* YIrGa$_5$ in P4/mmm, tetragonal: hybrid DFT (HSE06) (remark: without LO-TO splitting) highest-frequency Γ mode without LO–TO splitting 242 cm-1
* NiPd$_2$In$_3$ in P$\bar{3}$m1, trigonal, lattice fixed to that of Pd$_2$PtIn$_3$: hybrid DFT (HSE06) (remark: without LO-TO splitting) highest-frequency Γ mode without LO–TO splitting 152 cm-1
* LaMo$_2$Si$_2$C in P4/mmm, tetragonal: DFT (PBEsol) (remark: without LO-TO splitting) highest-frequency Γ mode without LO–TO splitting 551 cm-1
* NbZn in P2$_1$/m, monoclinic: DFT (PBEsol) (remark: without LO-TO splitting) highest-frequency Γ mode without LO–TO splitting 245 cm-1